Rh$_{2}$Ni$_{7}$Y$_{3}$ (space group R$\bar{3}$m) was studied in r²SCAN + spin-orbit coupling, where its magnetic anisotropy constant equals 1.00 MJ/m³ and its magnetic anisotropy energy equals 0.14 meV per magnetic atom. O incorporated on the N sublattice (O$_{N}$) in ordered MgGe$_{0.5}$Si$_{0.5}$N$_{2}$ (space group Pmn2$_{1}$) (2a position (0, 0.64, 0.65), optimal growth conditions for forming this defect) was studied in r²SCAN with HSE06 band edges, where its formation energy with Fermi level at valence band top (charge +1) equals -0.60 eV. Within r²SCAN, Ba5TaN4F2 (space group Amm2) is found to have a calculated band gap of 0.64 eV. Gold-197 Mössbauer spectra of Au$_{2}$AgMg$_{2}$ (space group C2/m) was studied in r²SCAN, where its quadrupole splitting (Au) equals 0.41 mm/s, its field gradient Vzz (Au) equals 3.56 ×10²¹ V/m² and its field gradient's asymmetry (Au) equals 0.75. Within r²SCAN + spin-orbit coupling, C8H18MnN16O6 (space group P-1) is found to have a magnetic anisotropy constant of 0.0018 MJ/m³ and a magnetic anisotropy energy of 0.0050 meV per magnetic atom. CuSO4·H2O (space group P-1) (at 300 K) was studied in r²SCAN, where its four phonon percent of heat carrying phonons scattering equals 14 and its tunnelling percent of conductivity equals 12. Within r²SCAN, La$_{2}$Ca$_{2}$N$_{3}$ (space group C2/m) is found to have a quadrupole coupling size (La) of 82.9 MHz and a highest NQR line (La) of 17.7 MHz. Ti 2p core electrons in A15 IrTi$_{3}$ (space group Pm$\bar{3}$n) (reference: titanium, in space group 194) was studied in r²SCAN, where its binding energy shift equals -0.25 eV and its screening part of the shift equals 0.26 eV.